First-principles data

MnCo5Ga4 [P4/mmm] / MACE-MPA-0 (machine-learned potential) (remark: without LO-TO splitting) / highest phonon wavenumber at q = 0 (without LO–TO splitting) 264 cm⁻¹
ordered Ba0.2Sr0.8O [C2/m, No. 12] / rigid-ion Morse (force field) (remark: without LO-TO splitting) / highest phonon wavenumber at q = 0 (without LO–TO splitting) 446 cm⁻¹
Fe-Ni-Cu compound Fe2Ni3Cu [P4/mmm, No. 123] / PBEsol (remark: without LO-TO splitting) / highest phonon wavenumber at q = 0 (without LO–TO splitting) 298 cm⁻¹
W-Ni-Cu compound WNi2Cu [P4/mmm, No. 123] / LDA (remark: without LO-TO splitting) / highest phonon wavenumber at q = 0 (without LO–TO splitting) 284 cm⁻¹